{"formula": "lutetium zirconium oxide (Lu2Zr5O13)", "sg": "P1", "xc": "r²SCAN", "cell volume per atom [Å³ per atom]": 12}
{"formula": "neodymium rhenium oxide (Nd2ReO5)", "sg": "I4/m", "xc": "r²SCAN", "cell volume per atom [Å³ per atom]": 14}
{"formula": "lithium tungsten selenide (Li2WSe4)", "sg": "I-42m", "xc": "r²SCAN", "calculated Eg^dir [eV]": 1.91}
{"formula": "Li5NCl2", "sg": "R-3m", "xc": "r²SCAN", "cell volume per atom [Å³ per atom]": 14}
{"formula": "potassium copper manganese sulfide (KCuMnS2)", "sg": "Imma", "xc": "PBE", "calculated Eg^dir [eV]": 0.55}
{"formula": "Tl2Hg3Se3S", "sg": "Cc", "xc": "HSE06+D3", "formation energy per atom [eV per atom]": -0.3}
{"formula": "cubic magnesium germanide", "measured": "smallest direct gap 1.64 eV", "xc": "HSE06", "calculated Eg^dir [eV]": 1.75}
{"formula": "MnSi2B2O8", "sg": "P321", "xc": "r2SCAN+U", "cell volume per atom [Å³ per atom]": 10}
{"formula": "Li9Sm3Zn4 intermetallic", "sg": "P4/mmm", "xc": "PBEsol", "remark": "4f moments left out", "net spin moment [μ_B/atom]": 0.0}
{"formula": "SrCrCl4", "sg": "I4/mcm", "case": "double counting: following, kelvin: 600", "xc": "PBEsol+DMFT at 600 K", "percentage of magnetic-ion-derived states at the poorer edge of the DMFT gap Eg, reported as 0 if Eg is zero or set by a wide band [%]": 78, "DMFT lasting moment m averaged over the Cr sites [μ_B]": 4.0}
{"formula": "Pb2ScOsO6", "sg": "C2/m", "xc": "r2SCAN+rVV10", "formation energy per atom [eV per atom]": -1.9}
{"formula": "NiPdF4", "sg": "I-4m2", "xc": "r2SCAN+U", "formation energy per atom [eV per atom]": -1.8}
{"formula": "GaVMo2O6", "sg": "R3", "xc": "r2SCAN+U+rVV10", "formation energy per atom [eV per atom]": -2.1}
{"formula": "SbPO4 (antimony phosphate)", "sg": "P2_1/m", "xc": "r2SCAN+rVV10", "G-modulus [GPa]": 24, "elastic modulus (E) [GPa]": 62}
{"formula": "Sr2SeI2", "sg": "Pnma", "xc": "r2SCAN+rVV10", "cell volume per atom [Å³ per atom]": 35}
{"formula": "ordered Rb0.5K0.5MoF3", "sg": "I422", "xc": "r2SCAN+U", "maximum on-site magnetic moment [μ_B]": 2.22, "volume magnetization μ0M [T]": 0.00, "ferromagnetic stabilization energy relative to the lowest competing magnetic order [meV per magnetic atom]": -17.2}